dissociative electron attachment to gas-phase MoFCl4 yielding Cl⁻ and MoFCl3 by B2GP-PLYP-D3(BJ)//ωB97X-D3(BJ) (remark: not checked against measurements) -> reaction threshold energy from thermochemistry at 0 K -1.30 eV
Si (Fd-3m), substitutional Co on the Si site at the interstitial-type Frank partial dislocation, Burgers vector 1/3⟨111⟩, line along ⟨110⟩, fault plane (111), core structure: 5/7 ring, with every atom fourfold, one defect per 15.4 Å of line by DFT (r2SCAN) (remark: this method missed its lab check) -> defect–dislocation binding energy at EF = EV + 0.16 eV, positive for attraction 1.50 eV, defect–dislocation binding energy at EF = EV + 0.42 eV, positive for attraction 1.47 eV
Mo(110), with half a layer of O in threefold hollows (2×1), N atom (bonded to 2 C) of intact adsorbed 1,2,4-triazole, coverage 0.89 per nm² by r2SCAN ΔSCF on r2SCAN+rVV10 geometries (remark: not checked against measurements) -> core-level N 1s binding-energy shift (relative to N bonded to 2 C in gaseous triazole, after adding the adsorbate-free surface's work function) -0.80 eV, initial-state part of the N 1s shift (relative to N bonded to 2 C in gaseous triazole, after adding the adsorbate-free surface's work function) 1.41 eV, final-state (screening) part of the N 1s shift (relative to N bonded to 2 C in gaseous triazole, after adding the adsorbate-free surface's work function) -2.21 eV
amorphous InGaZnO4 of low density (5.24 g/cm³), Zn atom (neighbours O at 1.95, 2.03 and 2.09 Å; H at 1.53 Å; nearest metal Zn at 2.96 Å; 1.53 Å from the defect) at an O vacancy holding one H (charge -1; as H on metal; the missing O was bonded to 2 In and 1 Zn; nearest metals In at 1.6 Å, In at 1.8 Å, Zn at 2.2 Å, Zn at 2.6 Å and In at 3.4 Å) by DFT (r2SCAN) (remark: such values missed their lab check; a learned potential made the glass; metals trap two of the electrons, and in HSE06 such forms are almost never as stable as charge +1) -> ⁶⁷Zn quadrupolar coupling constant C_Q -33.2 MHz, quadrupolar asymmetry parameter ηQ 0.62
ferroelectric LiTaO3 (R3c), interstitial As, with the pure elements as reservoirs by hybrid DFT (HSE06) (remark: a lower state may be missing; not checked against measurements) -> defect formation energy ΔHD,q (q = -1, EF = EV) 10.27 eV, defect formation energy ΔHD,q (q = -3, EF = EV) 19.52 eV
a-InGaZnO (In:Ga:Zn = 3:1:2), In atom (bonded to 6 O at 2.08 to 2.53 Å), defect-free, melt-quenched sample 3 by LAK on r2SCAN geometries (remark: such values missed their lab check, which had only other elements; a learned potential made the glass) -> ¹¹⁵In quadrupolar coupling constant C_Q 208 MHz
gas-phase dissociative electron attachment e⁻ + GaEt → Ga + C2H5⁻ by CCSD(T)//ωB97X-D3(BJ) (remark: not checked against measurements) -> reaction threshold energy from thermochemistry at 0 K 2.66 eV
gas-phase reaction B(nPr)Cl2 → BCl2 + nPr by a collision-limit estimate on CCSD(T)//PBE0-D3(BJ) (remark: not checked against measurements) -> log10 k∞ (s⁻¹), upper bound, 200 °C -27.5, log10 k∞ (s⁻¹), upper bound, 300 °C -19.2, log10 k∞ (s⁻¹), upper bound, 400 °C -13.4
surface-bound Ni(CH3N(CH3)CH2C(CH3)O) on nickel (111) by r2SCAN+rVV10//rev-vdW-DF2 (remark: the same calculation in rev-vdW-DF2 missed its lab check) -> formation energy with Ni(s), CH4(g), H2O(g), NH3(g) and H2(g) as reference species 5.10 eV
ScAl7N8 (Cm), Co on the Sc site, chemically ordered alloy, growth conditions giving the lowest formation energy, Δμ(Co) = 0 eV, Δμ(Sc) = -3.33 eV with respect to elemental Co and Sc by r2SCAN with HSE06 band edges (remark: the host itself is unstable; the chemical potentials are unsure; an unsure finite-size correction; not checked against measurements) -> defect formation energy ΔHD,q (q = +3, EF = EV) -0.57 eV
an isolated pair of neutral Sn and Os atoms, lowest electronic state found, relative to the separate atoms by scalar-relativistic LDA (remark: not checked against measurements; lacks spin-orbit coupling, which matters here) -> interatomic potential energy U(r) at r = 1.1 Å 183.8 eV, interatomic potential energy U(r) at r = 1.2 Å 117.6 eV, interatomic potential energy U(r) at r = 1.3 Å 75.04 eV, interatomic potential energy U(r) at r = 1.4 Å 47.64 eV, interatomic potential energy U(r) at r = 1.5 Å 29.99 eV, interatomic potential energy U(r) at r = 1.6 Å 18.02 eV
hexagonal La2O3, Re on the La site, growth conditions chosen to minimise the dopant's formation energy, chemical potentials of 0 eV (Re) and -4.58 eV (La) referenced to the elements by r2SCAN with HSE06 band edges (remark: not checked against measurements) -> defect formation energy ΔHD,q (q = -2, EF = EV) 11.04 eV, defect formation energy ΔHD,q (q = -3, EF = EV) 15.87 eV, defect formation energy with EF halfway between the VBM and CBM 2.26 eV
zb-AlN:Er with Er on 25% of cation sites, σ = 0, single SQS configuration, Al36Er12N48 by DFT (LDA) (remark: not checked against measurements) -> total energy relative to the wurtzite structure 106.3 meV per formula unit
MoCl5 adsorbed on Ru(0001)-(2×2)-O with 0.25 ML O in hcp hollows, 0.99 intact molecules per nm² by vdW-DF2 (remark: at best metastable, as a reacted form is lower in r2SCAN+rVV10) -> shortest Mo-O bond length between adsorbate and surface 2.10 Å
a shorted capacitor of polar (Pca21) Hf0.5Zr0.5O2 (001) between Ti-ended TiN(111) electrodes, 8 cation planes thick, ordered alloy, rock-salt TiN strained to fit the film, abrupt single-domain model, polarization counted from cubic fluorite, with 1 O added for each outermost cation at its top interface, polarized away from the top interface by RPBE on r2SCAN+rVV10 geometries (remark: not checked against measurements; the film became distorted at an interface; the reference film became distorted at an interface) -> electron barrier shift ΔΦe at the upper interface (nonstoichiometric minus stoichiometric) 0.57 eV
the gas-phase dissociation Rh(hfac)(CO) → Rh(CO) + hfac, hfac: hexafluoroacetylacetonato by B2GP-PLYP-D3(BJ)//ωB97X-D3(BJ) (remark: not checked against measurements) -> bond dissociation energy D_0 3.78 eV